Calculations on the YAgSe2 (100) surface (space group P-421m) (6.6 Å thick) with r²SCAN yield an ionization energy of 6.43 eV. Calculations on a freestanding sheet of CaPS3 (space group C2/m) (2L) with r2SCAN+D3(BJ) yield an ionization energy of 7.14 eV. With HSE, we obtain for the scheelite LuVO4 (101) surface (13.5 Å thick) an ionization energy of 7.08 eV. With HISS+SOC, we obtain for the Cd4ZnS4Se (100) surface (space group Imm2) (8.1 Å thick) an ionization energy of 6.66 eV. With MS0, we obtain for the (110) surface of RbK4F5 (space group C2/m) (10.8 Å film) an ionization energy of 5.47 eV. With LDA, we obtain for the SrCO3 (010) surface (space group P21/m) (10.1 Å thick) an ionization energy of 6.28 eV. Calculations on a freestanding sheet of HfSeTe (space group P-3m1) (5L) with r2SCAN+D3(BJ) yield an ionization energy of 4.91 eV. Calculations on a freestanding sheet of TaMoSe4 (space group Cm) (2L) with r2SCAN+SOC yield an ionization energy of 5.37 eV. With rev-vdW-DF2, we obtain for the Na2CN2 (100) surface (space group C2/m) (11.8 Å thick) an ionization energy of 4.11 eV. With TASK, we obtain for the InBiSe2 (10-10) surface (space group R-3m) (11.0 Å thick) an ionization energy of 4.16 eV. Calculations on the Ca2MgWN4 (010) surface (space group Pmn21) (12.8 Å thick) with TASK yield an ionization energy of 2.73 eV. With r²SCAN, we obtain for the Na4TlI5 (010) surface (space group Immm) (9.9 Å thick) an ionization energy of 5.81 eV. Calculations on a freestanding sheet of Sc2Bi2Sb2Te9 (space group Cm) (2L) with HSE06+D3(BJ) yield an ionization energy of 5.26 eV. Calculations on the PrAlH6 (11-20) surface (space group R-3m) (12.6 Å thick) with HSE yield an ionization energy of 6.18 eV. Calculations on the PbClI (100) surface (space group P4/nmm) (14.2 Å thick) with LDA yield an ionization energy of 6.39 eV. With r²SCAN, we obtain for the (11-20) surface of In2Al2NP3 (space group P3m1) (3.8 Å film) an ionization energy of 5.80 eV. With HSE12s, we obtain for a freestanding sheet of MoO2Cl2 an ionization energy of 9.25 eV. Calculations on the ordered Ge0.75Si0.25 (110) surface (space group I-42d) (4.0 Å slab, dangling bonds saturated with H) with GGA-PBEsol yield an ionization energy of 4.91 eV. With r²SCAN, we obtain for Te-site Bi (Bi_Te) in a sheet of TeSe2 (1-in-12 replacement) (remark: doubtful: the cells may differ in a second way, such as a distortion that only some of them made, so their differences needn't come from the stated change) an ionization energy of 5.51 eV. Calculations on the SrAu2SiSe4 (010) surface (space group I222) (7.7 Å thick) with HSE yield an ionization energy of 6.13 eV. With revTPSS, we obtain for the (11-20) surface of In2Al3P5 (space group R3m) (6.0 Å film) an ionization energy of 5.53 eV. With GGA-PBEsol, we obtain for the MgZn2S2Se (100) surface (space group Imm2) (9.7 Å thick) an ionization energy of 5.92 eV. With LDA, we obtain for the BaScAuSe3 (010) surface (space group P21/m) (4.1 Å thick) an ionization energy of 5.57 eV. Calculations on the Ba2CaWO6 (010) surface (space group C2/m) (8.8 Å thick) with WC yield an ionization energy of 4.94 eV. With HSE, we obtain for a freestanding sheet of ordered MoSe0.5Te1.5 (space group P2/m) (1 monolayer) (remark: doubtful) an ionization energy of 5.14 eV. With GGA-PBEsol, we obtain for a (110) film of TiNiGe (about 8 Å thick (on the ordered crystal's own axes)) an ionization energy of 4.17 eV. With HSE06+D3, we obtain for a sheet of Sn2S3Te (space group C2/m) (1 layer) an ionization energy of 6.41 eV. Calculations on a sheet of Pt2Se3Te with HSEsol yield an ionization energy of 5.60 eV. Calculations on a neutral H vacancy (V_H) in a sheet of H3OBr (35-site supercell) with r²SCAN (remark: doubtful) yield an ionization energy of 7.58 eV. With GGA-PBEsol, we obtain for the KCN (010) surface (space group Cc) (8.7 Å thick) an ionization energy of 6.10 eV. With GGA-PBEsol, we obtain for the MgCd3Zn2S6 (10-10) surface (space group P31m) (12.0 Å thick) an ionization energy of 6.18 eV. Calculations on the Rb2TeBr4I2 (101) surface (space group I4/m) (19.1 Å thick) with GGA-PBEsol yield an ionization energy of 5.86 eV.